Compound & Case & Method & Remark & Coating-induced work function change [eV] \\
\hline
bare RuO2(110) & ordered monolayer of the amine C18H39N (R-NH2 → RNH2*, R = octadecyl), 3.4 molecules per nm², 2 per cell & rev-vdW-DF2 & this kind of calculation missed its lab check; r2SCAN+rVV10's magnetism here may be an artefact; such changes were mostly too negative; without spin, though the layer may be magnetic & -1.92 \\